First-principles data

ωB97M-V/SMD//B3LYP-D4 with no outer waters predicts that [PtCl4]²⁻ dissolved in water (square-planar coordination, spin singlet) has a Wiberg bond order from Pt to Cl of 0.45.